CoPtSi2 (P21, monoclinic) by optB88-vdW (remark: doubtful: it includes the strain energy of another functional's geometry) => formation energy -0.30 eV/atom
PbKSb (P4/nmm, tetragonal) by DFT (LDA) => formation energy -0.26 eV/atom
Sc3S4 (C2/m, monoclinic) by SevenNet-l3i5 (machine-learned potential) => formation energy -1.96 eV/atom
Sc2PSe (P4/mmm, tetragonal) by DFT (r2SCAN) => formation energy -1.82 eV/atom
Sn4Se3S3 (P2/m, monoclinic) by MACE-MPA-0 (machine-learned potential) (remark: doubtful: it includes the strain energy of another functional's geometry) => formation energy -0.34 eV/atom
Ag3RuY4 (P4/mmm, tetragonal) by PET-OMat-S (machine-learned potential) => formation energy -0.36 eV/atom
Bi2Rb (Fd-3m, cubic) by DFT (r2SCAN) => formation energy -0.34 eV/atom
Sn4PtPd2 (C2/m, monoclinic) by SG4 => formation energy -0.58 eV/atom